Calculated properties

According to r2SCAN, the (101) facet of α-O2Te has a surface formation energy of 0.36 J m⁻².
At the r2SCAN level, the (0001) surface of Mg4Rh3Au in R-3m shows a surface formation energy of 1.60 J m⁻².
According to r2SCAN, the (111) surface of B19 AuCd in Pmma has a surface formation energy of 0.77 J m⁻².
According to r2SCAN, the (116) facet of Al2Au7Zn in I4/mmm has a surface formation energy of 0.90 J m⁻².
At the r2SCAN level, the (-111) facet of ordered Hf0.75Zr0.25O2 in P1 shows a surface formation energy of 1.43 J m⁻².
According to r2SCAN, the (100) facet of BiCoTi in F-43m (spin-paired calculation) has a surface formation energy of 1.67 J m⁻².
According to r2SCAN, the (211) facet of Cu4MnSn in F-43m has a surface formation energy of 1.45 J m⁻².
At the r2SCAN level, the (131) facet of MnPd6Zn5 in Cmmm shows a surface formation energy of 1.59 J m⁻².